We ran B3LYP-D4/C-PCM with no outer waters on [VO(H3SiO4)(OH)2](aq) (tetrahedral, singlet, ligand bound by 1 O, protonated at O ×3; ligand, in any protonation state: silicate) and found that its bond length from V to the ligand's O is 1.775 Å, its bond length from V to oxo is 1.574 Å and its bond length from V to hydroxide is 1.768 Å.